Computed values

crystal, case, functional, remark, result
α-cristobalite SiO2(101) with 4.9 single silanols per nm², "surface O atom (bonded to Si, and to V of the adsorbate; 0.1 Å above the adsorbate-free surface's top heavy atom) beside the adsorbed product of the step O-VOCl2* + H2O → O-VOCl(OH)* + HCl (earlier: VOCl3 binds at O-H and loses Cl as HCl), coverage 0.61 per nm²", r2SCAN ΔSCF on r2SCAN+rVV10 geometries, "its lab check passed, but had no case like this; the product may have lower forms", "O 1s core-level binding energy (CLBE, from the surface's pre-adsorption vacuum level, aligned to one measured peak) 537.58 eV; ΔEB(O 1s) relative to the substrate line -0.39 eV; initial-state contribution to the substrate-referenced oxygen 1s binding-energy shift 0.40 eV; core-hole screening contribution to the O 1s BE shift relative to the substrate signal -0.79 eV"
bare Cu(111) surface, "C atom (in C8H13Pt; bonded to 3 H and C) of the adsorbed product of the step Pt(MeCp)Me3 → Pt(MeCp)Me2* + Me*, coverage 1.14 per nm²", r2SCAN on r2SCAN+rVV10 geometries, "the product may have lower forms; the hole is probably overscreened in this small cell; a charge-transfer final state, so the main line may lie higher", "Q_Bader of C (final state, incl. core-hole charge) -1.12 e; core-hole-induced increase in the adsorbate's Bader electron count (overestimates CT) 0.61"